* cubic SrTiO3:Y (Pm-3m) with Y_Sr on 3.7% of Sr sites, 6.2×10²⁰ cm⁻³, periodic array of neutral dopants, at the undoped r2SCAN lattice, no spin-orbit coupling: LAK on r2SCAN geometries (remark: the same calculation in HSE06 missed its lab check; forms that distort the whole host were lower) Fermi level above the valence band edge 2.659 eV, optical effective mass of the electrons 0.761 m_e, unscreened plasma energy 1.06 eV
* Sn-substituted BP (F-43m, 1.56% Sn occupancy on the B site, 6.7×10²⁰ cm⁻³), periodic array of neutral dopants, at the undoped r2SCAN lattice, no spin-orbit coupling: r²SCAN (remark: the same calculation in HSE06 missed its lab check) Fermi level above the valence band edge 1.511 eV, optical effective mass of the electrons 0.379 m_e, unscreened plasma energy 1.56 eV
* Ta-doped cubic SrTiO3 (Pm-3m) with 6.25% of the Ti sites substituted (1.0×10²¹ cm⁻³), periodic array of neutral dopants, at the undoped r2SCAN lattice, no spin-orbit coupling: TASK on r2SCAN geometries (remark: the same calculation in HSE06 missed its lab check; forms that distort the whole host were lower) Fermi level above the valence band edge 2.996 eV, optical effective mass of the electrons 0.751 m_e, unscreened plasma energy 1.39 eV
* wurtzite CdS (P63mc) with Ga on 6.25% of the Cd sites (1.2×10²¹ cm⁻³), periodic array of neutral dopants, at the undoped r2SCAN+rVV10 lattice, no spin-orbit coupling: HSE06 on r2SCAN geometries (remark: this method missed its lab check; the Fermi level is uncertain) Fermi level above the valence band edge 3.248 eV, rise of the absorption edge 1.287 eV
* F-43m 3C-SiC with Se impurities filling 3.12% of the Si sites (N_Se = 1.5×10²¹ cm⁻³), periodic array of neutral dopants, at the undoped r2SCAN lattice, site symmetry -43m, no spin-orbit coupling: LAK on r2SCAN geometries (remark: the same calculation in HSE06 missed its lab check; another form is close in energy, and other methods may prefer it; the Fermi level is uncertain) Fermi level above the valence band edge 2.810 eV
* ZnO (P63mc) at a doping level of 2.6×10²¹ cm⁻³ (6.25% substitution of Zn by Ti), periodic array of neutral dopants, at the undoped r2SCAN lattice, site symmetry m, no spin-orbit coupling: LAK on r2SCAN geometries (remark: the same calculation in HSE06 missed its lab check; another form is close in energy, and other methods may prefer it) Fermi level above the valence band edge 3.159 eV, rise of the absorption edge 1.919 eV, optical effective mass of the electrons 0.605 m_e, unscreened plasma energy 2.46 eV
* wurtzite CdSe (P63mc) with In on 1.39% of the Cd sites (2.4×10²⁰ cm⁻³), periodic array of neutral dopants, at the undoped r2SCAN+rVV10 lattice, no spin-orbit coupling: LAK on r2SCAN geometries (remark: the same calculation in HSE06 missed its lab check) Fermi level above the valence band edge 2.156 eV, rise of the absorption edge 0.776 eV, optical effective mass of the electrons 0.279 m_e, unscreened plasma energy 1.10 eV
* heavily doped InGaZnO4 (R3m) in which 3.1×10²¹ bromine atoms per cm³ replace 6.25% of the oxygen atoms, crystal with Ga and Zn in separate layers, periodic array of neutral dopants, site beside 1 Ga and 3 Zn, at the undoped r2SCAN lattice, site symmetry 3m, no spin-orbit coupling: LAK on r2SCAN geometries (remark: the same calculation in HSE06 missed its lab check; the structure may be peculiar to so small a cell; the Fermi level is uncertain) Fermi level above the valence band edge 3.980 eV, rise of the absorption edge 2.007 eV
* Cl-substituted GaN (P63mc, N-site dopant fraction 1.39%, dopant density 6.1×10²⁰ cm⁻³), periodic array of neutral dopants, at the undoped r2SCAN lattice, no spin-orbit coupling: r²SCAN (remark: the same calculation in HSE06 missed its lab check) Fermi level above the valence band edge 3.633 eV, rise of the absorption edge 1.496 eV, optical effective mass of the electrons 0.466 m_e, unscreened plasma energy 1.90 eV